First-principles data

* a-SiO2 terminated by OH at an areal density of 4.1 nm⁻², band of the Mo-Cl stretch of Cl bonded to Mo (mixed with the skeletal bend at Mo bonded to three Cl and two O; one mode per cell) at the reacting site after the step O-H* + O-MoCl4* → (O)2MoCl3* + HCl (earlier: MoCl5 binds at O-H and loses Cl as HCl), cell covering 1.5 square nanometres: r²SCAN+rVV10 (remark: one small patch, and a learned potential made the glass; the product may have lower forms) mean length of the stretching bonds 2.260 Å, Cartesian force constant between the bond's two atoms (along the bond) 14.5 eV/Å²
* EtSH adsorbed on bare NiAl(110), coverage 1.08 per nm², intact: vdW-DF2 shortest bond from adsorbate S to surface Ni 2.48 Å
* clean (010) face of orthorhombic NiSi (Pnma, shortest axis b), C atom (bonded to H and 2 C; one of 4 alike) of intact adsorbed benzotriazole, coverage = 0.89/nm2: r²SCAN ΔSCF on r²SCAN+rVV10 geometries (remark: not checked against measurements; the thin slab distorts; the surface is metastable, as it has a lower form) core-level C 1s binding-energy shift (relative to C bonded to H and 2 C in gaseous benzotriazole, 1.38 and 1.41 Å from its heavy neighbours, after adding the adsorbate-free surface's work function) -1.25 eV, initial-state part of the C 1s shift (relative to C bonded to H and 2 C in gaseous benzotriazole, 1.38 and 1.41 Å from its heavy neighbours, after adding the adsorbate-free surface's work function) 0.66 eV, final-state (screening) part of the C 1s shift (relative to C bonded to H and 2 C in gaseous benzotriazole, 1.38 and 1.41 Å from its heavy neighbours, after adding the adsorbate-free surface's work function) -1.91 eV
* polar Pca2₁ HfO2 with cation-site Y and anion-site F fractions of 3.12% and 1.56% respectively, cell relaxed to zero stress, single Hf31YO63F SQS, all units switched together via the tetragonal structure: r²SCAN+rVV10 mean travel of the anions relative to the cations 0.566 Å, effective charge of an anion over its travel -1.91 e
* gas-phase dissociation NiH(acac) → NiH + acac, acac: acetylacetonato: r²SCAN-D4//ωB97X-D3(BJ) (remark: not checked against measurements) bond dissociation energy at 0 K 3.85 eV
* gaseous GaMe3(SMe2)⁺, doublet, cation of: (dimethyl sulfide)trimethylgallium: ωB97X-D3(BJ) Hirshfeld charge on the Ga atom 0.47 e, least positive Hirshfeld charge on one methyl ligand -0.07 e, most positive Hirshfeld charge on one methyl ligand 0.22 e, Hirshfeld charge on the dimethyl sulfide ligand 0.46 e, Hirshfeld spin population on the Ga atom 0.13, lowest Hirshfeld spin population on one methyl ligand 0.04
* second intermediate in the aqueous cleavage of the Si-N bond of Si(SiH3)(NH2)2-NHSiH3 (a cluster model of silicon-rich nitride) by HF with H3O⁺, 3 further explicit waters, etchant at 1 mol/L, its parts already together, associative path; at this point: adduct: ωB97M-V/SMD//B3LYP-D4 Si-N Wiberg bond order (bond to the leaving group) 0.64, intrinsic atomic orbital charge on the central Si 1.45 e, intrinsic atomic orbital charge on the leaving N -1.16 e
* neutral H atom interacting with a neutral Ne atom in vacuum, CM-frame energies, classical scattering off the repulsive wall of the lowest electronic state found: scalar-relativistic CCSD(T) (remark: not checked against measurements) momentum-transfer cross section (at 100 eV) 0.406 Å², momentum-transfer cross section (at 300 eV) 0.170 Å², momentum-transfer cross section (at 1000 eV) 0.0476 Å²
* single Cl-for-O substitution in an amorphous oxide with cation composition In:Ga:Zn = 1:1:2, O site originally coordinated by Ga (1.90 Å), two Zn (2.08 and 2.25 Å) and In (2.09 Å): HSE06 (relaxed in HSE06) (remark: a learned potential made the glass; not checked against measurements; one site in one model) reaction energy of filling the O vacancy (negative if favourable) (from ½Cl2, charge 0 when empty and +1 when filled, Fermi level at the conduction band minimum) -1.36 eV, reaction energy of filling the O vacancy (negative if favourable) (from ½Cl2, charge +2 when empty and +1 when filled, Fermi level at the conduction band minimum) -1.62 eV
* freestanding (110)-oriented Hf0.5Zr0.5O2 thin film 5 cation layers thick, cut from the ferroelectric orthorhombic Pca2_1 phase, bare faces, alternately stacked Hf and Zr planes, polar direction parallel to c: r²SCAN+rVV10 (remark: not checked against measurements; the k-mesh can miss a band edge) ionisation energy (face with the higher vacuum level) 5.79 eV, ionisation energy (face with the lower vacuum level) 5.52 eV, electron affinity (face with the higher vacuum level) 2.10 eV, electron affinity (face with the lower vacuum level) 1.84 eV, calculated band gap (counting any surface states) 3.69 eV
* gas-phase DEA channel TiCl3(NH2) + e⁻ → TiCl3 + NH2⁻: r²SCAN-D4//ωB97X-D3(BJ) (remark: not checked against measurements) thermochemical threshold energy at 0 K 2.96 eV
* α-Al2O3, Ru_i defect, spin magnetic moments of 2 and 1 μB in charge states 0 and -1, respectively: hybrid DFT (HSE06) (remark: the spin is unsure; one charge is never the lowest (negative U)) mass-weighted displacement ΔQ between the charge states (0/-1) 11.08 amu^½ Å, largest displacement of an atom between the charge states (0/-1) 0.95 Å